First-principles data

Formula	Case	Method	Remark	Result
hydroxylated m-HfO2(-111), OH_t = 2.3 nm⁻² and OH_br = 2.3 nm⁻² (t = terminal, br = bridging)	reaction O-H* + Cu(acac)2 → O-Cu(acac)* + Hacac (first ligand exchange), 1.31 nm² cell	r²SCAN+rVV10	not checked against measurements	adsorption energy before reaction (negative if bound) -2.46 eV; reaction energy (from the separated reactants to the separated products) -0.45 eV; reaction energy (from the separated reactants to the separated products, at the best site found) -0.68 eV; reaction energy (from the separated reactants to the adsorbed products, before desorption) -1.36 eV; desorption energy of the gaseous product 0.91 eV
bare monoclinic ZrO2(001)	etch step SF6(g) → F (on 2 Zr) + SF5 (on 1 O and 1 Zr) (SF6 breaking its S-F bond), 1.07 nm² cell	rev-vdW-DF2//r²SCAN+rVV10	not checked against measurements; the surface is metastable, as it has a lower form	adsorption energy before reaction (negative if bound) -0.24 eV; reaction energy (from the separated reactants to the product) -2.86 eV
Si(001)-(2×1) with all other surface sites capped by H	reaction GeH3C4H9(g) → GeH2C4H9* + H* (dissociative adsorption) at neighbouring atoms of two dimers in one row (bare Si and bare Si), 2.36 nm² cell	RPBE//r²SCAN+rVV10	not checked against measurements	adsorption energy before reaction (negative if bound) 0.09 eV; reaction energy (from the separated reactants to the product) -2.04 eV
NH2/NH-terminated β-Si3N4(0001) (6.0 NH2/nm², 6.0 NH/nm²)	etch step (*N)2(*NH)Si(OH) + HCl(g) → (*N)2SiCl(OH)···*NH2 (HCl adding across the Si-N back bond (to *NH)), 1.50 nm² cell	HSE06-D3(BJ)//r²SCAN+rVV10	not checked against measurements; a proton is already shared or passed in the adsorbed state	adsorption energy before reaction (negative if bound) -1.01 eV
bixbyite In2O3(111) with a bridging hydroxyl coverage of 3.4 OH/nm²	reaction O-H* + Si2Cl6 → O-Si(SiCl3)Cl2* + HCl (first ligand exchange; SiCl3 = trichlorosilyl), 1.78 nm² cell	HSE06-D3(BJ)//r²SCAN+rVV10	not checked against measurements; a more strongly bound state lies off this path	adsorption energy before reaction (negative if bound) -1.86 eV
α-cristobalite SiO2(101) with 4.9 single silanols per nm²	reaction O-Si(OEt)3* + NH2 → O-Si(OEt)2(OCHMe)* + NH3 (hydrogen abstraction by a radical; following O-H* + Si(OEt)4 → O-Si(OEt)3* + EtOH; the grafted Si is bonded to one O of the surface), 1.63 nm² cell	RPBE//r²SCAN+rVV10	not checked against measurements; no other adsorption site was searched	adsorption energy before reaction (negative if bound) -0.16 eV
Ge(110) with a monolayer of H (one on each outermost Ge atom)	etch step (*Ge)(*GeH)2GeH + HCl(g) → (*GeH)2GeHCl + *GeH (HCl breaking the Ge-Ge back bond), 1.36 nm² cell	HSE06-D3(BJ)//r²SCAN+rVV10	not checked against measurements	adsorption energy before reaction (negative if bound) -0.18 eV; reaction energy (from the separated reactants to the product) 0.00 eV
bare GaP(110)	etch step *Ga + *PH2 + HF(g) → *Ga-F + PH3(g) (HF turning PH2 into PH3; once the site has reacted with 2 HF), 1.25 nm² cell	r²SCAN+rVV10	not checked against measurements	adsorption energy before reaction (negative if bound) -0.71 eV; reaction energy (from the separated reactants to the separated products) 0.39 eV; reaction energy (from the separated reactants to the separated products, at the best site found) 0.19 eV; reaction energy (from the separated reactants to the adsorbed products, before desorption) -0.73 eV
InP(100)-(2×2), ending in P dimers with one H each	etch step *PH + HCl(g) → Cl (on 2 In) + *PH-H (HCl splitting its H-Cl bond), 1.39 nm² cell	RPBE//r²SCAN+rVV10	not checked against measurements	adsorption energy before reaction (negative if bound) -0.04 eV; reaction energy (from the separated reactants to the product) -0.74 eV
Al(111) surface, no adsorbates or surface termination groups	reaction TiCl4 → TiCl3* + Cl* (dissociative adsorption), 1.10 nm² cell	RPBE//r²SCAN+rVV10	not checked against measurements; a structure isn't fully relaxed	adsorption energy before reaction (negative if bound) 0.09 eV
bare rutile-phase TiO2(110) slab	ligand transfer O* + COF2 → O-COF* + F*, which hands F to a top Ti atom (originally bonded to 5 O), 1.15 nm² cell	rev-vdW-DF2//r²SCAN+rVV10	not checked against measurements; sensitive to the slab's thickness	adsorption energy before reaction (negative if bound) -0.97 eV; reaction energy (from the separated reactants to the product) -2.20 eV
3C-SiC(001)-2×1, otherwise covered with H	reaction Si2H6(g) → SiH3* + SiH3* (dissociative adsorption) at the two atoms of one dimer (bare Si and bare Si), 1.52 nm² cell	r²SCAN+rVV10	not checked against measurements	adsorption energy before reaction (negative if bound) -0.65 eV; reaction energy (from the separated reactants to the product) -3.04 eV
MgCl2 (10-14) surface	ligand transfer Cl* + CH3COOH → CH3COO* + HCl, which hands CH3COO to a top Mg atom (originally bonded to 5 Cl), 1.56 nm² cell	r²SCAN+rVV10	not checked against measurements	adsorption energy before reaction (negative if bound) -1.17 eV; reaction energy (from the separated reactants to the separated products) -0.01 eV; reaction energy (from the separated reactants to the adsorbed products, before desorption) -0.38 eV; desorption energy of the gaseous product 0.38 eV; reaction energy (from the separated reactants to the separated products, in the surface's lowest form found) -0.26 eV
hydroxylated rutile SnO2(110) (4.7 terminal OH nm⁻², 4.7 bridging OH nm⁻²)	reaction O-H* + Si2Cl6 → O-Si(SiCl3)Cl2* + HCl (first ligand exchange; SiCl3 = trichlorosilyl), 1.29 nm² cell	RPBE//r²SCAN+rVV10	not checked against measurements; sensitive to the slab's thickness	adsorption energy before reaction (negative if bound) 0.47 eV; reaction energy (from the separated reactants to the separated products) 0.52 eV; reaction energy (from the separated reactants to the separated products, at the best site found) 0.35 eV; reaction energy (from the separated reactants to the adsorbed products, before desorption) 0.86 eV; desorption energy of the gaseous product -0.34 eV
fluorinated α-Al2O3(0001) with 15.3 F/nm²	ligand transfer F* + Ga(NMe2)3 → NMe2* + GaF(NMe2)2, which hands NMe2 to a top Al atom (originally bonded to 3 O and 3 F), 1.37 nm² cell	rev-vdW-DF2//r²SCAN+rVV10	not checked against measurements	adsorption energy before reaction (negative if bound) -0.54 eV; reaction energy (from the separated reactants to the separated products, in the surface's lowest form found) 1.28 eV
5-fold site of α-AlF3(01-12)	ligand transfer F* + HBr → Br* + HF, which hands Br to a top Al atom (originally bonded to 5 F), 1.92 nm² cell	ωB97M-V//r²SCAN+rVV10	not checked against measurements	adsorption energy before reaction (negative if bound) -0.86 eV
HfF4 (100) surface	ligand transfer F* + SiCl4 → Cl* + SiFCl3, which hands Cl to a top Hf atom (originally bonded to 6 F; already with 2 Cl in place of as many F), 1.52 nm² cell	rev-vdW-DF2//r²SCAN+rVV10	not checked against measurements	adsorption energy before reaction (negative if bound) -0.29 eV
clean InAs(001)-β2(2×4)	reaction Si2H6(g) → SiH3* + SiH3* (dissociative adsorption) at the two atoms of one dimer (bare As and bare As), the dimer is a top one, 2.96 nm² cell	HSE06-D3(BJ)//r²SCAN+rVV10	not checked against measurements	adsorption energy before reaction (negative if bound) -0.56 eV; reaction energy (from the separated reactants to the product) 0.02 eV